Calculated properties

When the (110) facet of ferrosoferric oxide [#74] (outermost layer Fe, subsurface Fe2O4) is calculated with r²SCAN, the work function is 3.72 eV. As measured, Fe3O4 (magnetite, Fd-3m) has a work function of 5.2 eV (approximate value).
When the (100) facet of NdCr4Al8 [#139] (outermost layer NdAl4, subsurface Al) is calculated with r²SCAN, the work function is 4.13 eV.
When the (100) surface of GaSi64 [P-43m] (ending in 8 Si over GaSi8) is calculated with r²SCAN, the work function is 4.80 eV.
When the (0001) facet of LaYNi2P2 [#164] (outermost layer half a plane of La, subsurface NiP) is calculated with r²SCAN, the work function is 2.26 eV.